Mg2Zn4Ga3 in P-1 by r2SCAN → ε1 at 633 nm -24, absorptive part ε2 of the complex permittivity for 633 nm light 36
RbCm(SO₄)₂ in No. 13 by r2SCAN → shortest S–O distance 1.45 Å, Cm–O nearest-neighbor distance 2.37 Å, shortest Rb–O distance 3.00 Å
AgBiCu₂F₈ in No. 97 by r2SCAN shifted to the HSE06 gap → ordinary refractive index at 589 nm 1.70, index of refraction along c at a wavelength of 589 nm 1.74
YNi₄Al in No. 65 by r2SCAN → partial DOS of Y 4d states at EF per eV and Y atom 0.38, partial DOS of Ni 3d states at EF per eV and Ni atom 0.46, partial DOS of Al 3p states at EF per eV and Al atom 0.22
LaMgRh₂Ga₂ in No. 164 by r2SCAN → plasma frequency ωp 3.82 eV, root mean square (RMS) electron velocity on the Fermi surface 5.33 ×10⁵ m/s, λ × ρ0 19.3 ×10⁻¹⁶ Ω m², lowest Drude plasma frequency 2.50 eV, plasma frequency along the direction where it is highest 4.33 eV, product of bulk resistivity and mean free path (ρ0λ) along the optimal axis 15.8 ×10⁻¹⁶ Ω m²
BaGe₇P₁₂ in No. 148 by r2SCAN → electron DOS effective mass 3.8 m0, Nc at room temperature 1.9e+20 cm^-3, spacing of the two lowest CBs 0.19 eV, effective mass of a hole (m*h) 0.56 m0, valence band DOS mass 1.2 m0, valence band effective density of states Nv at room temperature 3.1e+19 cm^-3
Mg₆CrN₅ in No. 193 by r2SCAN shifted to the HSE06 gap → ordinary refractive index at 589 nm 2.43, index of refraction along c at a wavelength of 589 nm 2.47
Y₂Au₅Zn₅ in No. 47 by r2SCAN → modulus of elasticity in shear 41.9 GPa, E 112 GPa, Poisson's coefficient ν 0.34, density ρ 11.3 g/cc, bulk modulus (K) 115 GPa, universal anisotropy factor AU 0.12
CsBe₂(HPO₄)(PO₄) in No. 2 by r2SCAN + spin-orbit coupling → r2SCAN gap with SOC 6.44 eV
Rb₆PuO₆ in No. 148 by r2SCAN shifted to the HSE06 gap → ordinary refractive index at 589 nm 1.84, index of refraction along c at a wavelength of 589 nm 1.81
CsTaTeO₆ in No. 149 by r2SCAN → electron effective mass 0.72 m0
La₈SiBi₅ in No. 82 by r2SCAN+rVV10 → elastic modulus c11 103 GPa, elastic modulus c12 25.9 GPa, elastic modulus c13 22.9 GPa, elastic modulus c33 94.8 GPa, elastic modulus c44 21.7 GPa, elastic modulus c66 24.8 GPa
YTa₂Ga₂ in No. 139 by r2SCAN → reflectance at 450 nm 46 %, reflectance at 550 nm 40 %, reflectance at 633 nm 42 %, reflectance at 650 nm 43 %
Sr₃Si₈P₁₄ in No. 14 by r2SCAN → Bader volume averaged over Sr sites 19.9 Å^3, Bader volume averaged over Si sites 10.4 Å^3, Bader volume averaged over P sites 28.5 Å^3
La5Ta2O12 in C2/m by r2SCAN → Bader partial charge averaged over La sites 2.16 e, Bader partial charge averaged over Ta sites 2.75 e, Bader partial charge averaged over O sites -1.36 e
CaPH in P21/m by r2SCAN → electron effective mass along a direction 6° from the reciprocal axis c* 0.26 m0, electron effective mass me* along the b direction 0.54 m0, electron m* at 6° relative to the a axis 0.73 m0
Ca₂LaZn₄ in No. 71 by r2SCAN → modulus of the lanthanum nuclear quadrupole coupling e²Qq/h 23.2 MHz, highest zero-field quadrupole resonance frequency of the La nuclei 4.78 MHz
Ga2S3 in P6122 by r2SCAN → Bader partial charge averaged over Ga sites 1.33 e, Bader partial charge averaged over S sites -0.88 e
Ba2CaSbO6 in R-3 by HSE06 → magnitude of the largest O magnetic moment within atomic spheres 0.17 Bohr magnetons
La₈Rh₅Ir in No. 82 by r2SCAN → iridium 5d occupation number per atom 8.0, centre of gravity of the occupied Ir 5d states with respect to the Fermi energy -2.45 eV
Ag3Au4Al2 in C2/m by r2SCAN → ΔHf -0.18 eV atom⁻¹
NaGaTeO₅ in No. 15 by r2SCAN → Bader partial charge averaged over Na sites 0.90 e, Bader partial charge averaged over Ga sites 1.99 e, Bader partial charge averaged over Te sites 3.52 e, Bader partial charge averaged over O sites -1.28 e
C₈H₈O₄W in No. 41 by r2SCAN+rVV10 → shortest H–C distance 1.08 Å, shortest C–O distance 1.15 Å, shortest W–C distance 2.04 Å
NbFeRh₆ in No. 123 by r2SCAN → 400–700 nm absorption cross section per volume of a sphere in water in the small-particle limit 7.0 μm²/μm³, 700–1350 nm absorption cross section per volume of a sphere in water in the small-particle limit 2.7 μm²/μm³